With r2SCAN+rVV10 with HSE06 band edges, we obtain for the Li2CN2(101) [I4/mmm]/Ca2Si(100) [Pnma] interface a valence band offset ΔE_v (positive if lower in the substrate) of -2.97 eV and a conduction band offset ΔE_c (positive if lower in the substrate) of 1.27 eV. Calculations on the Ba3P14(010) [P21/c]/Ca4As2O(001) [I4/mmm] interface with r2SCAN+rVV10 with HSE06 band edges yield a valence band offset ΔE_v (positive if lower in the substrate) of -0.914 eV and a conduction band offset ΔE_c (positive if lower in the substrate) of -0.338 eV. Calculations on Hf(10-10) [P63/mmc] grown on Sm2O2Te(101) [I4/mmm] with r2SCAN+rVV10 (remark: this method failed a lab check: work of separation) yield an ideal work of separation of 1.61 J/m^2. With r2SCAN+rVV10 with HSE06 band edges, we obtain for the ScAl3C3(10-14) [P63/mmc]/TiP2S6(110) [Fdd2] interface a valence band offset ΔE_v (positive if lower in the substrate) of 0.943 eV and a conduction band offset ΔE_c (positive if lower in the substrate) of -0.653 eV.